First-principles data

the gas-phase dissociation ZnH(tBu) → Zn(tBu) + H by B2GP-PLYP-D3(BJ)//ωB97X-D3(BJ) (remark: not checked against measurements) => bond dissociation energy at 0 K 3.08 eV
amorphous SiO₂ with 4.1 OH/nm², bis(ethylcyclopentadienyl)ruthenium adsorbed on a full inhibitor layer of dichlorodimethylsilane (bound by SiMe2Cl2 + H* → SiC2H6Cl* + HCl; 2.8 per nm²), less one molecule per cell,, 1.45 nm² cell, gas at 10 Pa by transition-state theory on r²SCAN+rVV10 (remark: not checked against measurements; one patch of a glass that a learned potential made; the slab has a lower form; with estimated vibrations) => log10 of the equilibrium site occupancy (fraction of sites) by the intact molecule at 250 °C, neglecting reactions -7.1
SiF3CH3 adsorbed on Si-terminated NbSi2(10-12) by rev-vdW-DF2 (remark: this method missed its lab check on binding energies) => harmonic-oscillator adsorption free energy at 10 Pa, 200 °C 0.82 eV, harmonic-oscillator adsorption free energy at 10 Pa, 300 °C 1.04 eV, harmonic-oscillator adsorption free energy at 10 Pa, 400 °C 1.26 eV
monoclinic (P21/c) Hf0.5Zr0.5O2 with Y on 12.5% of the cation sites and compensating vacancies on 3.12% of the O sites, stress-free, one quasi-random Hf14Zr14Y4O62 cell by HSE06 on r²SCAN+rVV10 geometries (remark: not checked against measurements) => computed VBM–CBM gap (counting any defect levels) 5.16 eV
H-precovered Si(001)-(2×1), reaction site excepted, with one Sb atom in the subsurface directly under the site, reaction Cl* + H* → HCl(g) (recombinative desorption) at neighbouring atoms of two dimers in one row (Si-Cl and Si-H), 2.36 nm² cell by HSE06-D3(BJ)//r²SCAN+rVV10 (remark: not checked against measurements) => reaction energy ΔE before by-product desorption, products adsorbed 1.82 eV
Ta3N5 (Cmcm), interstitial W by r²SCAN with HSE06 band edges (remark: a lower state may be missing; an unsure finite-size correction; such peaks were too low in GaN) => peak emission energy E_em for hole capture at charge +4 (if radiative) 0.76 eV
a-In–Ga–Zn–O with cation ratio In:Ga:Zn = 2:1:1, In atom (neighbours O at 2.04, 2.10, 2.11 and 2.18 Å; nearest metal Zn at 2.92 Å; 2.57 Å from the defect) at an O vacancy (charge +1; the missing O was bonded to 3 In and 1 Zn; nearest metals In at 2.1 Å, Zn at 2.2 Å, In at 2.2 Å, In at 2.6 Å and Ga at 3.3 Å) by LAK on r²SCAN geometries (remark: not checked against measurements; a learned potential made the glass; it may ionize in a larger cell; the isotropic part lacks core polarization; this form is never the stable one in HSE06) => ¹¹⁵In Fermi contact hyperfine coupling 213 MHz, ¹¹⁵In A-tensor principal value (smallest by absolute value) 210 MHz, ¹¹⁵In A-tensor principal value (middle by absolute value) 212 MHz, largest-magnitude principal value of the ¹¹⁵In hyperfine tensor 217 MHz
the aqueous cleavage of the Ge-Si bond of Ge(GeH3)(SiH3)(OH)-SiH3 (a cluster model of SiGe) by OH⁻, 3 further explicit waters, etchant at 1 mol/L, associative path by PBE0-D3(BJ)/SMD//B3LYP-D4 (remark: this method missed its lab check) => complexation free energy at 25 °C (reactant complex minus separated reactants) 7.6 kJ mol⁻¹, activation free energy ΔG‡ from the isolated reactants to TS1 at 25 °C (H transfer with formation of the Ge-O bond) 35.7 kJ mol⁻¹, relative Gibbs energy of intermediate 1 (adduct, 25 °C, separated reactants = 0) 35.1 kJ mol⁻¹, relative Gibbs energy ΔG of INT2 (bond cleaved, incoming group bound to the central atom, 25 °C, separated reactants as zero) 79.6 kJ mol⁻¹, free energy of the third activated complex (H transfer) relative to the sum of the individual reactant free energies at 25 °C 87.1 kJ mol⁻¹, ΔG(separated reactants → product complex) at 25 °C 17.0 kJ mol⁻¹